* trigonal HoO$_{4}$Rb$_{2}$Y (P$\bar{3}$m1): DFT (r2SCAN) m$_{e}$* in the ab plane 0.61 m0, c-axis electron effective mass 0.68 m0
* monoclinic Br$_{8}$In$_{3}$Tl (C2/m): r²SCAN+rVV10 conduction-band effective mass along the bc-plane normal 0.70 m0, electron effective mass along the b axis 0.80 m0, c-axis electron effective mass 2.3 m0
* orthorhombic BeBr$_{2}$·H$_{2}$O (Cmc2$_{1}$): r²SCAN+rVV10 c-axis electron effective mass 0.31 m0, electron effective mass along the b axis 0.39 m0, m$_{e}$* along a 0.57 m0
* α-lanthanum scandium borate: DFT (r2SCAN) electron m* at 4° relative to [10$\bar{1}$] 30 m0, electron m* at 22° relative to [101] 42 m0
* triclinic C$_{9}$H$_{12}$O$_{5}$ (P$\bar{1}$): r²SCAN+rVV10 electron m* at 2° relative to [011] 1.8 m0, electron m* at 21° relative to [110] 25 m0
* trigonal At$_{2}$GeLa$_{2}$ (P$\bar{3}$m1): r²SCAN+rVV10 m$_{e}$* in the ab plane 0.31 m0, c-axis electron effective mass 1.4 m0
* tetragonal CoH$_{5}$Na$_{2}$ (P4/mmm): DFT (r2SCAN) m$_{e}$* in the ab plane 12 m0, c-axis electron effective mass 0.27 m0
* Sr2Fe3O3S2 (Pbam): DFT (r2SCAN) m$_{e}$* along a 17 m0, electron effective mass along the b axis 19 m0, c-axis electron effective mass 40 m0
* monoclinic FeLi$_{2}$O$_{7}$P$_{2}$ (P2$_{1}$): r²SCAN+U m$_{e}$* along a 15 m0
* rhombohedral Al$_{10}$O$_{16}$Zn (R3m): DFT (r2SCAN) m$_{e}$* in the ab plane 0.41 m0, c-axis electron effective mass 0.43 m0
* monoclinic BiLaS$_{3}$ (P2$_{1}$/m): r²SCAN+rVV10 electron effective mass along the b axis 0.39 m0, conduction-band effective mass along the bc-plane normal 0.70 m0, c-axis electron effective mass 1.6 m0
* monoclinic Br$_{6}$S$_{2}$Sn$_{5}$ (C2/m): r²SCAN+rVV10 electron effective mass along the b axis 0.25 m0, m$_{e}$* along a 0.56 m0, effective electron mass along c* 28 m0
* orthorhombic AgInSe$_{2}$ (AISe) (Pna2$_{1}$): r²SCAN+rVV10 c-axis electron effective mass 0.076 m0, m$_{e}$* along a 0.078 m0, electron effective mass along the b axis 0.086 m0
* Ca4NH5 (Immm): DFT (r2SCAN) electron effective mass along the b axis 0.57 m0, c-axis electron effective mass 1.1 m0, m$_{e}$* along a 2.0 m0
* CuRhSnSe4 (Imma): DFT (r2SCAN) m$_{e}$* along a 0.33 m0, c-axis electron effective mass 0.35 m0, electron effective mass along the b axis 0.44 m0
* monoclinic C$_{9}$H$_{12}$N$_{2}$O (P2$_{1}$): r²SCAN+rVV10 c-axis electron effective mass 1.8 m0, electron effective mass along the b axis 2.7 m0
* MgV4O8 (C2): r²SCAN+U electron effective mass along the b axis 3.2 m0, electron effective mass in a direction tilted 4 degrees from the a axis 4.1 m0, electron effective mass m$_{e}$* at 4° from the (001) normal 47 m0
* tetragonal Cl$_{5}$CsPb$_{2}$ (I4/mcm): r²SCAN+rVV10 m$_{e}$* in the ab plane 0.51 m0, c-axis electron effective mass 17 m0
* monoclinic CoF$_{6}$Li$_{6}$O (C2/m): r²SCAN+U electron effective mass along the b axis 2.0 m0, c-axis electron effective mass 9.6 m0
* orthorhombic Rb$_{3}$S$_{4}$V (Pnma): r²SCAN+rVV10 m$_{e}$* along a 2.1 m0, c-axis electron effective mass 3.7 m0, electron effective mass along the b axis 4.0 m0
* triclinic C$_{9}$H$_{9}$N$_{3}$O$_{6}$RbS$_{2}$V (P$\bar{1}$): r²SCAN+rVV10 c-axis electron effective mass 13 m0
* rhombohedral F$_{8}$Li$_{3}$Na$_{3}$Zn (R$\bar{3}$m): DFT (r2SCAN) m$_{e}$* in the ab plane 0.65 m0, c-axis electron effective mass 0.63 m0
* sabinaite (C$_{4}$Na$_{4}$O$_{16}$TiZr$_{2}$): DFT (r2SCAN) electron effective mass along the b axis 1.4 m0, m$_{e}$* along a 6.5 m0
* trigonal indium sulphide: r²SCAN+rVV10 m$_{e}$* in the ab plane 0.28 m0, c-axis electron effective mass 0.43 m0
* monoclinic C$_{10}$H$_{8}$I$_{2}$N$_{2}$O$_{2}$Pb (C2/c): r²SCAN+rVV10 conduction-band effective mass at 2° from the c axis 6.9 m0, electron effective mass along the b axis 8.2 m0, effective mass of conduction electrons along a direction inclined 2° to the reciprocal lattice vector a* 22 m0
* orthorhombic Cu$_{2}$K$_{2}$Te$_{4}$Zr (C222): r²SCAN+rVV10 m$_{e}$* along a 0.42 m0, c-axis electron effective mass 0.52 m0, electron effective mass along the b axis 2.3 m0
* triclinic CaF$_{6}$Fe (P$\bar{1}$): r²SCAN+U electron m* at 20° relative to [1$\bar{1}$$\bar{1}$] 8.3 m0, electron m* at 18° relative to [101] 13 m0, effective mass of electrons in the [11$\bar{1}$] direction 34 m0
* triclinic Fe$_{11}$MgO$_{18}$ (P1): r²SCAN+U electron m* at 13° relative to [10$\bar{1}$] 3.1 m0, electron m* at 15° relative to [111] 8.0 m0, electron m* at 23° relative to [1$\bar{1}$0] 21 m0
* triclinic C$_{8}$H$_{14}$O$_{2}$N$_{2}$ (P$\bar{1}$): r²SCAN+rVV10 electron m* at 9° relative to [110] 2.6 m0, conduction-band effective mass at 15° from the c axis 9.7 m0, electron m* at 19° relative to [1$\bar{1}$0] 19 m0
* rhombohedral Na$_{2}$O$_{6}$PbU (R3): DFT (r2SCAN) m$_{e}$* in the ab plane 3.2 m0, c-axis electron effective mass 1.1 m0
* triclinic InP$_{3}$Rb$_{6}$ (P1): r²SCAN+rVV10 electron m* at 4° relative to [1$\bar{1}$0] 0.22 m0, electron m* at 3° relative to [110] 0.23 m0, electron effective mass m$_{e}$* at 3° from the (001) normal 0.35 m0
* triclinic Cr$_{2}$O$_{11}$Ti$_{4}$ (P$\bar{1}$): r²SCAN+U effective mass of electrons (5° from the normal to the a–c plane) 0.91 m0, electron effective mass in a direction tilted 4 degrees from the a axis 3.3 m0